F-decorated MoS2 single layer, 1.4 F adatoms per nm², periodic surface cell, 1.40 nm² in area by r²SCAN+rVV10 => Bader charge state (average net charge) of newly added F attached to 1 S -0.62 e, mean F-S bond length for added fluorine bonded to 1 S 1.699 Å
hydroxylated rutile SnO2(110), with 4.7 terminal OH and 4.7 bridging OH per nm², after replacing 0.8 OH per nm² by F, periodic surface cell, 1.29 nm² in area by r²SCAN+rVV10 (remark: sensitive to the slab's thickness) => Bader charge state (average net charge) of newly added F attached to 1 Sn -0.76 e, mean F-Sn bond length for added fluorine bonded to 1 Sn 1.978 Å
rearranged NH2- and NH-terminated amorphous Si3N4 surface at an adsorbed HF coverage of 1.7 nm⁻², periodic surface cell, 1.16 nm² in area by r²SCAN+rVV10 (remark: a rebuilt layer, which a real surface needn't reach; one patch of a glass that a learned potential made) => Bader charge state (average net charge) of newly added H attached to 1 N 0.39 e, mean H-N bond length for added hydrogen bonded to 1 N 1.010 Å
HCl-adsorbed aminated monoclinic HfO2(001) (1.9 HCl/nm² on a surface with 3.8 bridging NH2/nm² and 3.8 bridging OH/nm²), periodic surface cell, 1.05 nm² in area by r²SCAN+rVV10 (remark: a rebuilt layer, which a real surface needn't reach; the starting surface has a lower form) => Bader charge state (average net charge) of newly added H attached to 1 N 0.40 e, mean H-N bond length for added hydrogen bonded to 1 N 1.015 Å
F-containing a-Al2O3 after O → 2 F exchange at 0.9 O/nm² (rearranged structure), periodic surface cell, 1.11 nm² in area by r²SCAN+rVV10 (remark: one patch of a glass that a learned potential made) => mean QTAIM charge of added fluorine bonded to 2 neighbouring Al, with at least one such neighbour more than 0.6 Å above it -0.91 e, mean bond length d_F–Al of an added F atom bound to 2 Al with at least one of them over 0.6 Å higher than itself 1.804 Å
Cl/TiN(100) with 11.2 Cl atoms nm⁻² adsorbed on the originally clean surface, periodic surface cell, 0.71 nm² in area by r²SCAN+rVV10 (remark: a rebuilt layer, which a real surface needn't reach) => Bader charge state (average net charge) of newly added Cl attached to 2 Ti -0.57 e, mean Cl-Ti bond length for added chlorine bonded to 2 Ti 2.368 Å
clean (10-10) surface of AlN following HCl adsorption to a coverage of 3.2 molecules/nm², periodic surface cell, 0.93 nm² in area by r²SCAN+rVV10 => Bader charge state (average net charge) of newly added H attached to 1 N 0.40 e, mean H-N bond length for added hydrogen bonded to 1 N 1.024 Å
initially clean Au(100) after adsorption of 3.0 Br atoms per nm², periodic surface cell, 1.34 nm² in area by r²SCAN+rVV10 => Bader charge state (average net charge) of newly added Br attached to 2 Au -0.29 e, mean Br-Au bond length for added bromine bonded to 2 Au 2.589 Å
F-bearing a-SiO2 + 0.7 HF(ads)/nm² in a rearranged geometry, periodic surface cell, 1.45 nm² in area by r²SCAN+rVV10 (remark: a rebuilt layer, which a real surface needn't reach; one patch of a glass that a learned potential made) => Bader charge state (average net charge) of newly added F attached to 1 Si -0.86 e, mean F-Si bond length for added fluorine bonded to 1 Si 1.566 Å
(0001) surface of GaN, three quarters of its topmost gallium atoms capped by OH and the remainder by H2O, following adsorption of 1.9 HF per square nanometer, periodic surface cell, 1.05 nm² in area by r²SCAN+rVV10 (remark: the polar slab has an unscreened field; the starting surface has a lower form) => Bader charge state (average net charge) of newly added H attached to 1 O 0.66 e, mean H-O bond length for added hydrogen bonded to 1 O 1.034 Å
HCl-covered Si(100), 5.1 molecules/nm² adsorbed on the clean p(2×2) buckled-dimer reconstruction, periodic surface cell, 1.18 nm² in area by r²SCAN+rVV10 (remark: a rebuilt layer, which a real surface needn't reach) => Bader charge state (average net charge) of newly added H attached to 1 Si -0.66 e, mean H-Si bond length for added hydrogen bonded to 1 Si 1.484 Å
HF/TiO2(110) (rutile, 7.8 molecules nm⁻² adsorbed on the clean surface), periodic surface cell, 1.15 nm² in area by r²SCAN+rVV10 (remark: a rebuilt layer, which a real surface needn't reach; sensitive to the slab's thickness) => Bader charge state (average net charge) of newly added H attached to 1 O 0.68 e, mean H-O bond length for added hydrogen bonded to 1 O 1.021 Å
initially bare Ni(111), after adsorbing 6.4 Cl per nm², 0.62 nm² cell by r²SCAN+rVV10 => avg. Bader charge of Cl(ads) (fcc hollow, bound to 3 Ni) -0.50 e, mean bonded Cl–Ni interatomic distance for added chlorine occupying an fcc hollow and attached to 3 Ni 2.309 Å
hydroxylated m-ZrO2(-111) (4.5 bridging OH nm⁻²) after exchange of 0.8 OH nm⁻² for Br, periodic surface cell, 1.33 nm² in area by r²SCAN+rVV10 => Bader charge state (average net charge) of newly added Br attached to 1 Zr -0.72 e, mean Br-Zr bond length for added bromine bonded to 1 Zr 2.780 Å
surface-hydroxylated bixbyite In2O3(111) (3.4 × 10¹⁴ bridging OH/cm²) after HF uptake of 0.6 × 10¹⁴ cm⁻², periodic surface cell, 1.78 nm² in area by r²SCAN+rVV10 => Bader charge state (average net charge) of newly added F attached to 1 In -0.79 e, mean F-In bond length for added fluorine bonded to 1 In 2.065 Å
initially bare Al(111), after adsorbing 1.2 H per nm², 0.83 nm² cell by r²SCAN+rVV10 => avg. Bader charge of H(ads) (fcc hollow, bound to 3 Al) -1.00 e, mean bonded H–Al interatomic distance for added hydrogen occupying an fcc hollow and attached to 3 Al 1.904 Å
restructured a-Ta2O5 with OH groups after adsorption of 3.1 HF molecules per nm², periodic surface cell, 1.27 nm² in area by r²SCAN+rVV10 (remark: one patch of a glass that a learned potential made) => Bader charge state (average net charge) of newly added H attached to 1 O 0.63 e, mean H-O bond length for added hydrogen bonded to 1 O 0.973 Å
initially clean Cu(100) after adsorption of 11.8 O atoms per nm², periodic surface cell, 1.01 nm² in area by r²SCAN+rVV10 (remark: a rebuilt layer, which a real surface needn't reach) => Bader charge state (average net charge) of newly added O attached to 4 Cu -1.11 e, mean O-Cu bond length for added oxygen bonded to 4 Cu 1.901 Å
a rearranged form of bare β-Ga2O3(010), after adsorbing 10.2 HF per nm², 1.37 nm² cell by r²SCAN+rVV10 (remark: a rebuilt layer, which a real surface needn't reach) => Bader charge state (average net charge) of newly added F attached to 2 Ga -0.75 e, mean F-Ga bond length for added fluorine bonded to 2 Ga 1.929 Å
Si0.5Ge0.5(100)-(2×1), with one H on each dimer atom, after replacing 0.8 H per nm² by I, 1.23 nm² cell by r²SCAN+rVV10 (remark: one random arrangement of the alloy) => Bader charge state (average net charge) of newly added I attached to 1 Ge -0.37 e, mean I-Ge bond length for added iodine bonded to 1 Ge 2.557 Å
rearranged hydroxylated hexagonal La2O3(0001) surface with OH groups, after substitution of Br for 2.5 OH per nm², periodic surface cell, 1.20 nm² in area by r²SCAN+rVV10 (remark: a rebuilt layer, which a real surface needn't reach) => Bader charge state (average net charge) of newly added Br attached to 3 La -0.76 e, mean Br-La bond length for added bromine bonded to 3 La 3.248 Å
initially bare cubic TaN(100), after replacing 2.6 N per nm² by O, periodic surface cell, 0.77 nm² in area by r²SCAN+rVV10 (remark: a rebuilt layer, which a real surface needn't reach; r2SCAN+rVV10's magnetism here may be an artefact; the starting surface has a lower form) => Bader charge state (average net charge) of newly added O attached to 1 Ta -0.95 e, mean O-Ta bond length for added oxygen bonded to 1 Ta 1.715 Å
w-ZnO(10-10) (wurtzite) following HF adsorption on the clean surface to θ = 1.5 nm⁻², periodic surface cell, 1.34 nm² in area by r²SCAN+rVV10 => Bader charge state (average net charge) of newly added F attached to 1 Zn -0.77 e, mean F-Zn bond length for added fluorine bonded to 1 Zn 1.864 Å
initially clean NiSi(010) (Pnma setting, b the shortest axis) after adsorption of 10.6 Br/nm², periodic surface cell, 1.13 nm² in area by r²SCAN+rVV10 (remark: a rebuilt layer, which a real surface needn't reach; the starting surface has a lower form) => Bader charge state (average net charge) of newly added Br attached to 1 Si -0.66 e, mean Br-Si bond length for added bromine bonded to 1 Si 2.237 Å